Computed values

Task: estimate the r²SCAN+rVV10 result for a C atom (bonded to 2 H, N and C; C-N 1.46 Å, C-C 1.53 Å; one of 3 alike) of intact adsorbed Zr(NEtMe)4 on clean (0001) surface of β-Si$_{3}$N$_{4}$ (areal coverage of 0.67 per square nanometer) (remark: the surface is metastable, as it has a lower form; partly dissociated, with a bond stretched by over 18%).
Answer: shortest C–H bond length 1.08 Å, largest bonded C–H distance 1.11 Å and z − z(top heavy atom of the adsorbate-free surface) 4.3 Å

Q: What does r²SCAN+rVV10 with HSE06 band edges give for a phosphorus-for-tellurium substitution in ordered Mg$_{0.75}$Cd$_{0.25}$Te in No. 215 (ordered phase of the alloy, optimal growth conditions for incorporation, chemical potentials of -0.19 eV (P) and -0.83 eV (Te) relative to their elemental references) (remark: not checked against measurements)?
A: The formation energy (charge +3, Fermi level at VBM) is 1.80 eV, the formation energy (charge +1, Fermi level at VBM) is 1.29 eV, the formation energy (charge -1, Fermi level at VBM) is 2.16 eV and the defect formation enthalpy with the Fermi energy at midgap is 0.79 eV.

Q: What does rev-vdW-DF2//r²SCAN+rVV10 give for the reaction HF(g) → HF(surface, split or whole) on rearranged form of fluorinated hexagonal La2O3(0001), with F, after adsorbing 0.8 HF per nm² (1.20 nm² cell) (remark: not checked against measurements; a rebuilt layer, which a real surface needn't reach)?
A: The coverage-averaged reaction energy, 0 → this coverage is -1.05 eV.

Task: estimate the r²SCAN-D4//ωB97X-D3(BJ) result for the gas-phase reaction Ru(chd)(CO)2 + Si(OH)(NH2)3 → RuH(OSi(NH2)3)(chd)(CO)2 (second reactant: a molecular model of a silanol on nitride; surface modeled: silicon nitride; chd: 1,3-cyclohexadiene) (remark: not checked against measurements; the new group bends back onto the metal, which a surface may not allow).
Answer: ΔH$_{rxn}$ at 298 K -69.4 kJ/mol

Task: estimate the PBEsol result for a 3-atom Re cluster on bare TaC(100) (lowest form found, unreacted with the surface) (remark: the same calculation in r2SCAN+rVV10 missed its lab check).
Answer: island binding energy per atom with respect to well-separated adatoms (> 0 if bound) 1.46 eV, energy required to detach a single atom from the cluster onto the bare surface as an isolated adatom 2.20 eV, energy per atom above the bulk-metal reference 2.26 eV and E$_{b}$ = (E$_{slab}$ + n E$_{atom}$ − E$_{cluster}$/slab)/n 6.53 eV

Task: estimate the G0W0@ωB97X-D3(BJ)//ωB97X-D3(BJ) result for gaseous SeF3 (name: selenium trifluoride) (remark: not checked against measurements).
Answer: electron binding energy of occupied level 7, numbered downward from the highest with degenerate levels taken together 15.6 eV, electron binding energy of occupied level 8, numbered downward from the highest with degenerate levels taken together 16.7 eV, electron binding energy of occupied level 9, numbered downward from the highest with degenerate levels taken together 17.1 eV, electron binding energy of occupied level 10, numbered downward from the highest with degenerate levels taken together 18.0 eV, electron binding energy of occupied level 11, numbered downward from the highest with degenerate levels taken together 18.5 eV and electron binding energy of occupied level 12, numbered downward from the highest with degenerate levels taken together 23.9 eV

Q: What does rev-vdW-DF2 give for the SiF$_{4}$–TiSi$_{2}$(131) adsorption system (Strukturbericht C54 substrate, Si/Ti termination, Miller indices in the a < b < c setting) (remark: this method missed its lab check)?
A: The adsorption energy E$_{ads}$ (negative = bound) is -0.52 eV and the formation energy relative to HF(g), SiH$_{4}$(g) and H$_{2}$(g) is -5.67 eV.

Task: estimate the LDA result for a bilayer of GaSe-type In2SSe (Se-In-In-S from the bottom) on GaSe-type In2SSe (S-In-In-Se from the bottom) sliding from AbbA BccB to AbbA CaaC stacking (sites lettered from the bottom, anions in capitals) (remark: not checked against measurements).
Answer: 2D elastic stiffness constant C$_{11}$ of the monolayer 61.6 N/m and 2D elastic stiffness constant C$_{12}$ of the monolayer 17.8 N/m

Q: What does r²SCAN-D4/SMD//B3LYP-D4 give for the aqueous cleavage of the Si-O bond of SiF3-OSiH3 (a cluster model of SiO2) by water (helped by acetic acid) (3 further explicit waters, etchant at 1 mol/L, associative path) (remark: this method missed its lab check)?
A: The G$_{rel}$ of the reactant complex (RC) at 25 °C, with the infinitely separated reactants set to zero is 20.2 kJ/mol, the ΔG(INT1, adduct) at 25 °C relative to separated reactants is 7.8 kJ/mol, the ΔG‡(TS2) with respect to the separated reactants for Si–O bond formation at 25 °C is 22.5 kJ/mol, the ΔG of the second intermediate vs. separated reactants (adduct, 25 °C) is 1.4 kJ/mol, the free energy at 25 °C of the third activated complex (2 hydrogen transfers) with the separated reactants taken as zero is 9.4 kJ/mol and the ΔG(INT3, adduct) vs. separated reactants at 25 °C is 16.4 kJ/mol.

Task: estimate the HSE06 ΔSCF on r²SCAN+rVV10 geometries result for a C atom (in C8H19N2OW; bonded to N and 3 C; one of 2 alike) of the adsorbed product of the step O-W(NtBu)2(NMe2)* + H2O → O-W(NtBu)2(OH)* + HNMe2 (earlier: W(NtBu)2(NMe2)2 binds at O-H and loses NMe2 as HNMe2) on amorphous InGaZnO4 with 6.9 OH per nm² (coverage 0.86 per nm²) (remark: not checked against measurements; one small patch, and a learned potential made the glass; the surface is metastable, as it has a lower form; the product may have lower forms).
Answer: core-level C 1s binding-energy shift (relative to C bonded to N and 3 C in gaseous W(NtBu)2(NMe2)2) -0.22 eV

Task: estimate the r2SCAN result for Ar at a vacancy trap on the Si sublattice of trinickel silicide in No. 221 (Ar adjacent to 12 Ni) (remark: not checked against measurements; the lowest interstitial has a host atom off its site, which may take a high barrier to reach; in the undisturbed crystal it would dissolve less, bind to vacancies more strongly and perhaps move faster; the small cell strains the interstitial, raising its energy).
Answer: vacancy trapping energy of interstitial argon neglecting zero-point energy (positive when trapping is favorable) 6.57 eV and E$_{b}$ of interstitial Ar to the vacancy (with ZPE, E$_{b}$ > 0 for attraction) 6.58 eV

Q: What does r²SCAN on HSE06 geometries give for the nitrogen–magnesium complex (N$_{C}$–Mg$_{Si}$) in 4H-silicon carbide (4H polytype, charge +1, spin 1, on the hexagonal site of C and the quasi-cubic site of Si, about Cs symmetry, nucleus: C with 4 Si at 1.88 to 1.90 Å, 2.9 Å from the atom with the most spin, mean of 2 alike)?
A: The spin density integrated over the atom's Voronoi cell is 0.060 electrons.

Q: What does LAK on r²SCAN geometries give for an O atom (bonded to 2 In and 2 Zn; 3.70 Å from the defect) at interstitial H (charge +1; as a hydroxyl; nearest metals In at 2.6 Å, In at 2.6 Å, In at 2.7 Å, In at 2.7 Å and In at 2.8 Å) in amorphous In-Ga-Zn oxide (In:Ga:Zn = 5:1:3) (remark: such values missed their lab check; a learned potential made the glass)?
A: The C_Q(¹⁷O) is 2.86 MHz.

Task: estimate the r2SCAN result for an O atom (bonded to 3 Ga; to 2 Ga without the defect; 2.82 Å from the defect) at an O vacancy holding one H (charge +1; as H on metal; the missing O was bonded to 3 Ga; nearest metals Ga at 1.6 Å, Ga at 1.9 Å, Ga at 3.0 Å, Ga at 3.2 Å and Ga at 3.6 Å) in amorphous Ga-Zn mixed oxide with a molar Ga-to-Zn ratio of 5:1 (remark: such values missed their lab check; a learned potential made the glass; includes a lasting rearrangement of the glass).
Answer: C_Q(¹⁷O) 6.53 MHz and electric field gradient asymmetry parameter 0.77

Task: estimate the rev-vdW-DF2 result for an ordered monolayer of the carboxylic acid C12H22O2 (R-COOH → RCOO* + H*, R = undec-10-enyl, H* on a surface anion) on pristine (110) surface of rutile TiO$_{2}$ (grafting density 5.23 molecules/nm², 2 per simulation cell) (remark: this kind of calculation missed its lab check; sensitive to the slab's thickness; such changes were mostly too negative; not every molecule is bonded to the surface; protons moved, so the layer isn't quite the equation's product).
Answer: work function shift ΔΦ on coating (vacuum-level step, excluding band bending) -1.55 eV

Task: estimate the r²SCAN+rVV10//rev-vdW-DF2 result for the reaction Ir(Cp)* → Ir* + (Cp)* on Ir(111) precovered with 3.9 N per nm² (surface cell area 1.03 nm²) (remark: this method puts whole depositions too far uphill).
Answer: energy of reaction with all species adsorbed separately 1.35 eV

Task: estimate the r2SCAN result for the barium–aluminum complex (Ba$_{Hf}$–Al$_{Hf}$) in monoclinic hafnia in No. 14 (global-minimum configuration found for each charge state) (remark: not checked against measurements).
Answer: P$_{min}$ (q = -3, E$_{F}$ at VBM), lowest principal value of the elastic dipole tensor P$_{ij}$ (P > 0 for expansion) 8.7 eV, intermediate principal value of the elastic dipole tensor (positive = expansive) for charge state -3, Fermi level at the VBM 16.7 eV and largest principal value of the elastic dipole tensor in charge state -3 with the Fermi level at the VBM (positive for lattice expansion) 38.6 eV

Q: What does ωB97M-V//r²SCAN+rVV10 give for the ligand transfer F* + BI3 → I* + BFI2, which hands I to a top Zn atom (originally bonded to 4 F and 1 O) on fluorinated wurtzite ZnO (10$\bar{1}$0) surface with an F coverage of 11.9 nm⁻² (1.34 nm² surface cell) (remark: r2SCAN+rVV10 missed its lab check on barriers; a higher saddle may lie on the way; the product has a lower form; the surface is metastable, as it has a lower form)?
A: The maximum energy climb along the path through desorption, from any state to a later one is 0.79 eV.

Task: estimate the PBEsol on r²SCAN geometries result for Au on W's site in amorphous Ta40W35Si25 (mean over sites) (remark: not checked against measurements; a learned potential made the glass; only 1 site gave a value; sites were chosen for an easy hop of the host's atom).
Answer: binding energy to a neighboring W vacancy (positive = attractive) 0.28 eV, ΔE‡ for the hop into a neighboring W vacancy 2.23 eV and vacancy-mechanism activation energy referenced to W self-diffusion, ΔE$_{m}$ − E$_{b}$ with E$_{b}$ positive for attraction -0.78 eV

Q: What does DD-RSH-CAM + a hydrogenic model with r²SCAN's band mass give for interstitial silicon in rhombohedral bismuth(III) selenide (remark: a lower state may be missing; spin-orbit coupling matters here, and is left out; this method missed its lab check)?
A: The double donor level (1+/2+) above E$_{v}$ is 0.75 eV, the double donor level (1+/2+) below E$_{c}$ is 0.00 eV, the donor level (0/1+) above E$_{v}$ is 0.75 eV and the donor ionization energy (0/1+) is 0.00 eV.

Task: estimate the RPBE//rev-vdW-DF2 result for the reaction Ru(CH2CHCHCH2)(PhEt)* → Ru(PhEt)* + CH2CHCHCH2* on Ru(0001) precovered with 7.5 CO per nm² (1.59 nm² cell, PhEt: ethylbenzene) (remark: an adsorbate's ring lies on the surface, and has nearly left its metal; an adsorbed state may be short-lived; a lower path may have been missed; only an estimate, as no saddle converged; the reactant is unbound in this method, so this means little).
Answer: forward activation barrier from the adsorbed reactant 0.37 eV

Task: estimate the binary-encounter-Bethe (BEB) theory on G0W0 levels//ωB97X-D3(BJ) result for gaseous CH3CHFCH3 (name: 2-fluoropropane) (remark: not checked against measurements).
Answer: electron energy E$_{max}$ at peak ionization cross section 85 eV

Task: estimate the r²SCAN+rVV10 result for SiH3(NMe2) adsorbed on Si(100)-(2×1), with one Br on each dimer atom (not dissociated, surface concentration 0.85E14 cm-2).
Answer: distortion energy of the surface on adsorption 0.00 eV, deformation energy of the adsorbate 0.00 eV, interaction energy of adsorbate and substrate frozen in their adsorbed geometries -0.38 eV and nonlocal correlation contribution to the adsorption energy (dispersion) -0.23 eV

Q: What does r²SCAN+rVV10 on rescaled r²SCAN geometries give for I at a vacancy trap on the Pt sublattice of platinum dialuminide in No. 225 (I adjacent to 8 Al) (remark: not checked against measurements; the lowest interstitial has a host atom off its site, which may take a high barrier to reach; in the undisturbed crystal it would dissolve less, bind to vacancies much more strongly and perhaps move faster)?
A: The vacancy trapping energy of interstitial iodine neglecting zero-point energy (positive when trapping is favorable) is 2.68 eV and the vacancy trap binding energy for the iodine interstitial (attraction positive, r2SCAN ZPVE included) is 2.68 eV.